DFT results

compound & system & method & remark & standard deviation of the whole ESR pattern from In, Ga and H hyperfine splittings [mT] & standard deviation of the whole ESR pattern from In, Ga and H hyperfine splittings (without the nucleus that adds most) [mT] & participation ratio of the spin (as a share of a cell of about 160 atoms) \\
\hline
amorphous In-Ga-Zn oxide (In:Ga:Zn = 1:1:2) & O vacancy (charge +1; the missing O was bonded to 1 In, 1 Ga and 2 Zn; nearest metals Zn at 2.2 Å, Ga at 2.3 Å, In at 2.5 Å, Zn at 2.7 Å and Zn at 2.9 Å) & HSE06 on r2SCAN geometries & not checked against measurements; a learned potential made the glass; this form is never the stable one in HSE06 & 67.2 & 7.3 & 0.039 \\